Calculated properties

| Compound | System | Method | Remark | E$_{B}$(Ir 4f7/2) (E$_{F}$ = 0, calibrated to one experimental line) [eV] | Ir 4f7/2 relative binding energy (substrate line set to zero) [eV] |
|---|---|---|---|---|---|
| bare Ir(111) | surface Ir atom (bonded to H and 9 Ir, and to S of the adsorbate; 0.1 Å above the adsorbate-free surface's top heavy atom; one of 2 alike) beside reacted H2S (split into S (on Ir) and 2 × H (on Ir)), coverage 0.98 per nm² | PBEsol ΔSCF on r²SCAN+rVV10 geometries | other products may be lower | 60.61 | -0.20 |